Computed values

At the DD-PBE0 on HSE06 geometries level, Os on Si's site in α-quartz SiO2 (space group P3221) (charge +1, spin 1/2, about C2 symmetry) shows a sum of O atomic spin populations of 0.32 electrons, a sum of Os atomic spin populations of 0.66 electrons and a sum of Si atomic spin populations of 0.01 electrons.